1. Sc-O bond breaking by H$_2$O$_2$(aq), without O-O scission, in Sc$_2$O$_3$ modeled as a Sc(OH)$_2$(H$_2$O)-OSc(OH)$_2$(H$_2$O) cluster, plus 3 explicit H2O, etchant conc. 1 M, route beginning with attachment of the incoming group to the metal: ωB97M-V/SMD//B3LYP-D4 (remark: this method missed its lab check; the change with temperature is unreliable; the metal has fewer neighbors than in many solids, so may react far more easily than its film; the metal may hold too few waters; ωB97M-V's barriers on metals are below measured ones; forms with a further bridge, which can be much lower, were left out) Gibbs energy barrier at 80 °C (largest rise from the reactants or any minimum reached first) 51.3 kJ/mol, log10 of the Eyring rate per bond in s⁻¹ (80 °C, 1 mol/L of etchant) 5.3
2. Si–O bond cleavage in the silicon oxynitride cluster model Si(NHSiH$_3$)(OSiH$_3$)(OH)-OSiH$_3$ by F⁻ in aqueous solution, microsolvated by 3 extra waters, 1 mol/L etchant, associative route: ωB97M-V/SMD//B3LYP-D4 (remark: this method missed its lab check; the change with temperature is unreliable) Gibbs energy barrier at 80 °C (largest rise from the reactants or any minimum reached first) 79.2 kJ/mol, log10 of the Eyring rate per bond in s⁻¹ (80 °C, 1 mol/L of etchant) 1.2